Simulation summary

## amorphous SiO2 with an orthorhombic Hf0.5Zr0.5O2(100) overlayer, Zr atom (bonded to 7 O at 2.02 to 2.33 Å; 1.0 Å into the orthorhombic Hf0.5Zr0.5O2 from the interface) in a stack
HSE06 results
remark: one small model of the interface; the alloy is an ordered stand-in
ground-state IAO charge of Zr: 1.66 e

## amorphous ZrO2 on amorphous Al2O3, Zr atom (bonded to 5 O at 2.04 to 2.48 Å; 2.5 Å from the defect's centre; 2.0 Å into the amorphous ZrO2 from the interface) at an O vacancy (charge 0; 3.1 Å into the amorphous ZrO2 from the interface) in a stack
HSE06 results
remark: one small model of the interface; includes a wider rearrangement of the stack
ground-state IAO charge of Zr: 1.14 e